Calculated properties

We ran LAK ΔSCF on r²SCAN geometries on an N atom (bonded to 5 Ti at 2.04 to 2.09 Å; 2.7 Å from the defect's centre; 2.2 Å into the electrode from the electrode's outer plane) at Si on Ti's site (0.5 Å outside the electrode's outer plane) in a stack of monoclinic HfO2(010) sandwiched between TiN(001) electrodes (remark: atoms' shifts narrowly missed their lab check; one small model of the interface; the stack has a lower, rebuilt form) and found that its N 1s core-level shift relative to the same atom in the defect-free structure is -0.49 eV. When aqueous [Ta(C9H6NO)(OH)4] (distorted octahedral, singlet, ligand bound by 1 phenolic O and 1 ring N; ligand, in any protonation state: 8-hydroxyquinolinate) is calculated with B3LYP-D4/C-PCM with no outer waters, the Ta–phenolic O bond length is 2.035 angstrom, the Ta–N(ring) bond length is 2.339 angstrom, the shortest Ta–O(hydroxide) distance is 1.934 angstrom and the largest Ta–O(hydroxido) bond distance is 1.973 angstrom. We ran G0W0@ωB97X-D3(BJ)//ωB97X-D3(BJ) on gaseous GeCl4(NMe3) (name: tetrachloro(trimethylamine)germanium) and found that its IE of occupied level 1, numbered from the top with degenerate levels merged is 10.7 eV, its IE of occupied level 2, numbered from the top with degenerate levels merged is 10.8 eV, its IE of occupied level 3, numbered from the top with degenerate levels merged is 11.3 eV, its IE of occupied level 4, numbered from the top with degenerate levels merged is 11.7 eV, its IE of occupied level 5, numbered from the top with degenerate levels merged is 12.1 eV and its IE of occupied level 6, numbered from the top with degenerate levels merged is 13.4 eV. When atomic O on TaSi2(10-12), Si termination, precovered by 15.7 Si per nm² (1.53 nm² of surface per periodic cell) is calculated with rev-vdW-DF2 (remark: the surface itself rearranges; the layer rearranges into a lower form than its reference; the layer has a lower arrangement that the search missed; the layer is metastable), the net QTAIM charge on the adsorbate is -1.62 e, the work function shift upon adsorption is 0.06 eV and the maximum harmonic vibrational wavenumber of the adsorbate is 675 cm-1. When a Cl atom (bonded to Ta; accepting 2 H bonds from O; one of 5 alike) of intact adsorbed TaCl5 on β-Si3N4 (0001) with surface densities of 6.0 nm⁻² for OH and 6.0 nm⁻² for NH (0.67 nm⁻² coverage) is calculated with HSE06 ΔSCF on r²SCAN+rVV10 geometries (remark: not checked against measurements; the surface is metastable, as it has a lower form; a bond of the surface opens), the core-level Cl 2p3/2 binding-energy shift relative to Cl bonded to Ta in gaseous TaCl5, a mean over 5 such atoms is -1.83 eV. We ran LAK on r²SCAN geometries on a Zn atom (bonded to 3 O at 1.87 to 1.90 Å) in amorphous phase of In-Ga-Zn-O with 3:1:1 cation stoichiometry (melt-quench model no. 5, without defects) (remark: such values missed their lab check; a learned potential made the glass) and found that its ⁶⁷Zn quadrupolar coupling constant C_Q is 55.2 MHz. We ran LAK on r²SCAN geometries on an O atom (bonded to 1 Ga and 3 Zn; 2.76 Å from the defect) at an O vacancy holding one H (charge -1; as H on metal; the missing O was bonded to 2 In and 1 Ga; nearest metals Ga at 2.0 Å, In at 2.4 Å, In at 2.4 Å, Zn at 3.1 Å and Ga at 3.1 Å) in amorphous In-Ga-Zn oxide (In:Ga:Zn = 2:1:3) (remark: such values missed their lab check; a learned potential made the glass; it may ionize in a larger cell; metals trap two of the electrons, and in HSE06 such forms are almost never as stable as charge +1; includes a lasting rearrangement of the glass) and found that its nuclear quadrupole coupling constant C_Q of ¹⁷O is -2.87 MHz. When gaseous ZnEt2(thf) (name: diethyl(tetrahydrofuran)zinc) is calculated with binary-encounter-Bethe (BEB) theory on G0W0 levels//ωB97X-D3(BJ) (remark: not checked against measurements), the peak position of the electron-impact ionization cross section is 78 eV. When the band of the bend of OH bonded to two Zr (the 2nd highest in wavenumber of 4 such; 4 modes per cell) on OH-terminated monoclinic ZrO2(001) (7.5 bridging OH nm⁻²) (cell covering 1.1 square nanometres) is calculated with rev-vdW-DF2 (remark: not checked against measurements), the IR intensity per cell from the dynamic dipole normal to the surface is 79 km/mol. When the reaction Si-C + HCl → Si-Cl + H-C of one molecule with one Si-C bond in amorphous SiOCN with 11 at.% H (Si40O40N18C10H14 model) (one bond chosen as representative, 1.88 Å long, coordination 2 O + 2 C at the attacked Si and 2 H + 2 Si at the leaving C, angles to the bond at that C 106°, 107°, 120°) is calculated with PBE0-D3(BJ) on r²SCAN+rVV10 geometries (remark: not checked against measurements; the glass is a bond-switching model), the energy of the pre-reaction complex relative to the gas-phase molecule and the bare glass is -0.47 eV. We ran r2SCAN meta-GGA on an In atom (bonded to 5 O; 3.90 Å from the defect) at an O vacancy holding two H (charge 0; as two H on metals; the missing O was bonded to 1 In and 2 Ga; nearest metals Ga at 2.0 Å, Ga at 2.1 Å, In at 2.4 Å, In at 2.9 Å and Ga at 3.6 Å) in non-crystalline In-Ga oxide of metal composition In:Ga = 2:1 (remark: not checked against measurements; a learned potential made the glass; with the core hole its sign may differ) and found that its In 1s XPS binding energy shift (initial-state approximation) referenced to the mean of all In sites in the defect-free film is 0.29 eV and its In 1s BE shift (initial state only, same atom, defective minus pristine) is 0.08 eV. We ran r²SCAN+rVV10 on rev-vdW-DF2 geometries on an ordered monolayer of the sulfonic acid C10H5F17O3S (R-SO3H → RSO3* + H*, R = 1H,1H,2H,2H-perfluorodecyl, H* on a surface anion) on clean GaN(10-10) surface (remark: this kind of calculation missed its lab check) and found that its grafting density giving the lowest per-molecule energy (of 2.03, 2.43 and 3.04) is 2.03 molecules/nm². When monolayer α-In2Se3-type AlInSe3 whose planes run Se, Al, Se, In, Se from the bottom (reversed form (fourfold metal above) on the polar form's lattice, polar form being the one with its fourfold metal below) is calculated with r2SCAN meta-GGA (remark: not checked against measurements), the energy measured from that of the polar configuration is 199.40 meV per 5-atom cell and the electrostatic potential offset of the upper vacuum from the lower vacuum is 1.549 V. We ran ωB97M-V//PBE0-D3(BJ) on the gas-phase reaction [AlMe2(OAc)]2 → 2 AlMe2(OAc) (remark: not checked against measurements) and found that its Gibbs free energy of reaction at 500 K and 1 bar is 34 kJ mol⁻¹ and its Gibbs free energy of reaction at 700 K and 1 bar is -2 kJ mol⁻¹. We ran r²SCAN+rVV10 with HSE06 band edges on Zr incorporated on the Cd sublattice (Zr_{Cd}) in Cd1 Te1 (remark: a further charge may be stable) and found that its maximum stable charge state, q_max is 2 e and its minimum stable charge q_min is 0.00 e. We ran harmonic transition-state theory on r²SCAN+rVV10//rev-vdW-DF2 on the H2O* + Cl* → HCl* + OH* step on Ni/Si-terminated NiSi(010) in the b < a < c axis setting (remark: the same calculation in rev-vdW-DF2 missed its lab check on barriers) and found that its log₁₀(k1/s⁻¹), forward step, per site with θ = 1 for each adsorbed reactant, T = 200 °C is 8.6, its log₁₀(k1/s⁻¹), forward step, per site with θ = 1 for each adsorbed reactant, T = 300 °C is 9.3, its log₁₀(k1/s⁻¹), forward step, per site with θ = 1 for each adsorbed reactant, T = 400 °C is 9.8 and its 300 °C reverse rate constant per site at unit coverages, log10(k/s⁻¹) is 12.3. We ran DFT (PBEsol) on Cu substituting for Al at the coincidence θ-CuAl2–TaN interface (Al-terminated CuAl2(001), Ta-terminated WC-type TaN(0001)) (interface area per antisite atom 1.08 nm², commensurate at 3:15 surface cells, 15° twist, TaN strains 0.1% / -3.7%) (remark: not checked against measurements; an idealized interface, with no sites tried inside the TaN) and found that its solute segregation energy to the energetically preferred site from a substitutional site in bulk CuAl2 (negative if bound) is -0.46 eV. When N trapped at a vacancy of V in V2AlC (P63/mmc) (N next to 3 Al and 2 V, including the vacancy's formation, N taken from N2 gas, removed V referred to the pure element) is calculated with r²SCAN+rVV10 on rescaled r²SCAN geometries (remark: not checked against measurements), the dissolution energy neglecting zero-point vibrations is 2.84 eV and the solution energy with zero-point vibrational energy (ZPVE) evaluated at the r2SCAN level is 2.87 eV. We ran optB88-vdW//rev-vdW-DF2 on the CH3CH2C* → CH3CHC* + H* step on the (001) face of Al/Cu-terminated η2-CuAl, indexed with b < c < a (remark: not checked against measurements) and found that its ΔE_rxn (species adsorbed separately) is 0.22 eV. We ran r²SCAN+rVV10 on the reaction Ga* + 3 F* + 2 Zn(C2H5)2(g) → Ga vacancy + GaF(C2H5)2(g) + 2 ZnF(C2H5)(g) at a top Ga atom (originally bonded to 6 F) on GaF3(01-12) surface at a six-coordinate site (simulation cell with a 2.01 nm² cross-section parallel to the surface) (remark: this method missed its lab check on which materials etch) and found that its overall ΔE per removed atom is 3.78 eV. When Na on Ti's site in rhombohedral BaTiO3 (R3m) is calculated with r²SCAN with HSE06 band edges, the maximum stable charge state, q_max is 0.00 e and the minimum stable charge q_min is -3 e. We ran r2SCAN meta-GGA on an H atom (neighbours Ga at 1.58 Å (which has 2 O); nearest O at 2.26 and 2.66 Å) at an O vacancy with one H 2.1 Å away (charge 0; as H on metal; the missing O was bonded to 2 Ga; the metals nearest to the vacant site are Ga at 1.2 Å, Ga at 2.2 Å, Ga at 3.2 Å, Ga at 3.5 Å and Ga at 3.5 Å) in amorphous Ga2O3 (remark: a learned potential made the glass; this form is never the stable one in HSE06) and found that its local s spin magnetization inside the PAW sphere is 0.078 electrons. We ran r²SCAN+rVV10 on the band of the O-H stretch of weakly hydrogen-bonded OH bonded to Si (one mode per cell) at the reacting site before the step O-SiH3* + H2O → O-SiH2(OH)* + H2 (earlier: SiH3(NiPr2) binds at O-H and loses NiPr2 as HNiPr2) on α-cristobalite SiO2(101) surface with 4.9 single silanol groups per nm² (cell covering 1.6 square nanometres) and found that its avg. bond length (stretching bonds) is 0.963 angstrom, its interatomic force constant along the bond axis, from the Cartesian Hessian is 48.5 eV/Å² and its hydrogen-bond length from H to H is 2.03 Å. When one impact of a neutral 75 eV Ar atom on Si(100)-(2×1):Br with one Br per dimer Si atom (incident along the surface normal, aim point 0.1 Å from the topmost Si, trajectory 0.77 Å from Br (2.1 Å above the top) and 0.10 Å from a top Si, T = 0 K, depth measured down from the topmost host atom (negative above)) is calculated with r²SCAN molecular dynamics (remark: one trajectory, not a mean), the projectile depth after 19.6 fs is -2.74 angstrom, the projectile depth after 24.7 fs is -2.43 angstrom, the projectile depth after 66.2 fs is -0.80 angstrom, the projectile depth after 154 fs is -1.21 angstrom, the projectile depth after 212.4 fs is -2.47 angstrom and the projectile depth after 293.4 fs is -5.25 angstrom. When a Si atom (bonded to 3 H and N; Si-N 1.70 Å) of intact adsorbed trisilylamine on F-terminated m-HfO2(-111) (18.3 F nm⁻²) (0.76 nm⁻² coverage) is calculated with HSE06 ΔSCF on r²SCAN+rVV10 geometries (remark: its lab check passed, but had no case like this; the surface is metastable, as it has a lower form; a bond of the surface opens), the binding energy Eb of the silicon 2p3/2 level with respect to the vacuum level of the surface without adsorbates (calibrated to one measured line) is 107.29 eV. When aqueous Ge-O scission with HF as the etching species (Ge(OH)3-OGe(OH)3 cluster for GeO2) (with 4 extra explicit water molecules and 1 M etchant, via an associative route) is calculated with B3LYP-D4/C-PCM (remark: this method missed its lab check), the increase in Gibbs energy at 25 °C across the pair of points setting the barrier in ωB97M-V is 34.4 kJ mol⁻¹. We ran r2SCAN meta-GGA on an O atom (of a hydroxyl; neighbours In at 2.16 Å (which has 6 O), In at 2.28 Å (5 O), In at 2.40 Å (6 O); H at 1.028 Å; 1.03 Å from the defect) at interstitial H (charge -1; as a hydroxyl; nearest metals In at 2.3 Å, In at 2.7 Å, In at 2.7 Å, In at 2.8 Å and In at 3.1 Å) in amorphous In2O3 (remark: not checked against measurements; a learned potential made the glass; it may ionize in a larger cell; metals trap two of the electrons, and in HSE06 such forms are almost never as stable as charge +1; includes a lasting rearrangement of the glass; without the cell's charged background, about 0.2 eV higher per unit of positive charge; with the core hole its sign may differ) and found that its O 1s XPS binding energy shift (initial-state approximation) referenced to the mean of all O sites in the defect-free film is 0.04 eV and its O 1s BE shift (initial state only, same atom, defective minus pristine) is 0.56 eV. When an O atom (neighbours Zn at 1.94 Å (which has 4 O), Zn at 2.02 Å (4 O), In at 2.17 Å (6 O), In at 2.47 Å (4 O); 3.9 Å from the defect) at an O vacancy holding one H (charge -1; as H on metal; the missing O was bonded to 1 In and 2 Zn; nearest metals Zn at 1.7 Å, In at 1.9 Å, Zn at 2.0 Å, Zn at 3.1 Å and Zn at 3.4 Å) in amorphous In-Zn oxide (In:Zn = 1:1) is calculated with HSE06 on r²SCAN geometries (remark: such values missed their lab check; a learned potential made the glass; it may ionize in a larger cell; metals trap two of the electrons, and in HSE06 such forms are almost never as stable as charge +1), the nuclear quadrupole coupling constant C_Q of ¹⁷O is -2.68 MHz and the asymmetry parameter η of the electric field gradient tensor is 0.58. We ran HSE06 hybrid DFT on the N-Mg pair (N_{B}–Mg_{B}) in hexagonal BN (at the measured lattice, charge +2, spin 1/2, about C1 symmetry, nucleus: N with 3 B at 1.44 to 1.46 Å, 2.41 Å from the atom with the most spin) and found that its a_iso(¹⁴N) is 7.35 MHz, its ¹⁴N anisotropic hyperfine constant b (A∥ = a + 2b) is 2.84 MHz, its ¹⁴N nuclear quadrupole coupling constant is 0.31 MHz, its ηQ is 0.67, its atomic spin population (Voronoi partitioning) is 0.047 electrons and its integrated s spin density inside the atomic PAW sphere is 0.003 electrons. We ran LAK on r²SCAN geometries on an In atom (bonded to 6 O at 2.12 to 2.30 Å) in amorphous phase of In-Ga-Zn-O with 2:1:1 cation stoichiometry (melt-quench model no. 8, without defects) (remark: such values missed their lab check, which had only other elements; a learned potential made the glass) and found that its ¹¹⁵In C_Q is -96 MHz. When the gas-phase dissociation Co(C2Me2)(CO)2(NO) → Co(C2Me2)(CO)2 + NO (C2Me2: 2-butyne) is calculated with PBE0-D3(BJ)//ωB97X-D3(BJ) (remark: not checked against measurements), the 0 K bond dissociation energy is 1.02 eV. We ran harmonic transition-state theory on optB88-vdW//rev-vdW-DF2 on surface reaction SiH3N(CH3)2* → N(CH3)2* + SiH3* over Si-terminated C54-phase TiSi2(111) pre-covered by 8.8 Br atoms per square nanometre (1.36 nm² of surface per periodic cell) (remark: the same calculation in rev-vdW-DF2 missed its lab check on clean surfaces' barriers; the layer has a lower arrangement that the search missed; the surface itself rearranges; the layer rearranges into a higher form than its reference, and a lower one may exist; the search may have missed a lower arrangement of the layer; may include a further rebuilding of the surface; the layer is metastable; only an estimate, as no saddle converged; may be too fast, as any rise to the separated fragments isn't counted) and found that its common logarithm of the reaction probability per surface collision from the gas phase at 300 °C, layer blocking not included is -22.3.